Q: What does HSE06 hybrid DFT give for O interstitial near the amorphous HfO2/amorphous InGaZnO4 interface (interface 1, 0.7 Å into a-InGaZnO4, charge +1: bonded to 1 In + 1 O, charge -2: bonded to 1 Ga + 1 In + 1 Zn) (remark: one site in one model; shallow levels aren't counted; includes a wider rearrangement of the stack; the defect moves or rebonds away from this site; its depth differs with its charge)?
A: The stable charge with the Fermi level at the VBM of amorphous InGaZnO4 is 1 e and the stable charge with the Fermi level at the CBM of amorphous InGaZnO4 is -2 e.

Task: estimate the r²SCAN ΔSCF result for a pair made of a P-for-Se substitution and a Re-for-W substitution in 2H-tungsten(IV) selenide (2H polytype, at the measured lattice, charge 0, atom: Re with 1 P at 2.42 Å and 5 Se at 2.50 to 2.51 Å, part of the defect) (remark: such values missed their lab check, which had only other elements; the frozen core may make Re's shifts too large).
Answer: core-level Re 4f binding-energy shift (relative to Re on W's site at charge +1) -0.55 eV, initial-state part of the Re 4f shift (relative to Re on W's site at charge +1) -0.58 eV and final-state (screening) part of the Re 4f shift (relative to Re on W's site at charge +1) 0.03 eV

Q: What does PBEsol on r²SCAN+rVV10 geometries give for BaZrO3 (perovskite, 8 f.u. cell, 1 In in place of Zr, 1 F in place of O) (Pm-symmetry configuration, lowest in energy of those found, stress σ = 0, pseudocubic directions with c ≥ b ≥ a) (remark: this method missed its lab check; its symmetry isn't settled)?
A: The optical permittivity along a is 4.79, the optical permittivity along b is 4.82 and the optical permittivity along c is 4.72.

Task: estimate the HISS result for interstitial H in amorphous In-Ga-Mg oxide (In:Ga:Mg = 1:1:1) (Fermi level at the conduction band minimum, against ½H2) (remark: a learned potential made the glass; not checked against measurements).
Answer: standard deviation over sites of the formation energy (charge +1) 0.30 eV and standard deviation over sites of the formation energy (charge -1, counting only the hydride at -1) 0.30 eV

Q: What does PBEsol on r²SCAN geometries give for an Ir-for-N substitution in tantalum heminitride (P-31m, no. 162) (most favorable crystallographically distinct site) (remark: not checked against measurements)?
A: The solution energy (against bulk Ir and N2) is 7.50 eV.

Q: What does r²SCAN+rVV10 give for the reaction O-SiH2(NHtBu)* + H2O → O-SiH2(OH)* + tBuNH2 (co-reactant's ligand exchange; following O-H* + SiH2(NHtBu)2 → O-SiH2(NHtBu)* + tBuNH2; the grafted Si is bonded to two O of the surface) on hydroxylated (-111) surface of monoclinic HfO2, bearing 2.3 terminal and 2.3 bridging OH groups per square nanometre (1.31 nm² surface cell) (remark: this method missed its lab check on barriers; a higher saddle may lie on the way; other bonds change too; the barrier may be largely the molecule's release from another site)?
A: The reverse barrier (from the adsorbed products) is 1.72 eV.

Q: What does harmonic transition-state theory on rev-vdW-DF2 give for the dissociation of adsorbed TiF4 into adsorbed TiF3 and F on the Si/Ti-terminated Ti5Si3(0001) surface (remark: this method missed its lab check on barriers; the saddle has no imaginary mode on a rigid slab; the program warned about an electronic state)?
A: The log10 of the reaction probability per collision from the gas (300 °C) is 0.0.

Q: What does LAK with a full core hole on r²SCAN geometries give for an O atom (neighbours Ga at 1.84 Å (which has 4 O), Zn at 1.92 Å (4 O), In at 2.20 Å (6 O)) in amorphous oxide with a metal composition of In:Ga:Zn = 2:2:1 (pristine structure from quench run 7, 1 eV line broadening, absolute energy scale set by the measured peak of ZnO) (remark: not checked against measurements; a learned potential made the glass)?
A: The peak cross-section of the O K-edge absorption (1st of 4 peaks) is 1.00 Mb, the peak cross-section of the O K-edge absorption (2nd of 4 peaks) is 0.80 Mb, the peak cross-section of the O K-edge absorption (3rd of 4 peaks) is 0.64 Mb and the peak cross-section of the O K-edge absorption (4th of 4 peaks) is 0.52 Mb.

Q: What does rev-vdW-DF2 with spin-orbit coupling give for a bilayer of α-In2Se3-type In2Te3 (fourfold side down) in AbBcA CaAbC stacking (sites lettered from the bottom, anions in capitals) (remark: not checked against measurements; rough, as the gap is nearly or fully closed; a layer's own planes slip at some shifts, so it may keep its form only by symmetry)?
A: The valence band maximum relative to the vacuum above (at Γ) is -5.473 eV, the share of the valence band maximum on layer 1 from the bottom is 73 %, the share of the valence band maximum on layer 2 from the bottom is 27 %, the conduction band minimum relative to the vacuum above (at 0.95 of the way from Γ to M) is -5.479 eV, the share of the conduction band minimum on layer 1 from the bottom is 85 % and the share of the conduction band minimum on layer 2 from the bottom is 15 %.

Task: estimate the r2SCAN meta-GGA result for a pair made of a substitutional Bi dopant and a substitutional C dopant in diamond cubic elemental silicon (Fd-3m, no. 227) (net spin moment: 0 μB for charge +1, 1 μB for charge 0) (remark: such barriers missed their lab check, and real ones can be far lower).
Answer: Marcus capture barrier (electron capture at charge +1) 0.02 eV and Marcus capture barrier (hole capture at charge 0) 0.08 eV

Task: estimate the RPBE result for Cl diffusion along the Mo Σ13(431)[-111] symmetric tilt GB (bcc) (remark: the same calculation in r2SCAN missed its lab check).
Answer: segregation energy from its most stable site in bulk Mo (negative if bound) -1.40 eV

Task: estimate the DD-r²SCAN result for a Zn vacancy defect in cubic zinc(II) selenide (total spin moment of 0 μB in the 0 charge state and 1 μB in the -1 charge state, with a metastable structure in the -1 charge state) (remark: such values missed their lab check).
Answer: vertical emission energy if radiative (electron capture at charge 0) 0.15 eV and vertical photoionization energy (hole release from charge 0) 2.66 eV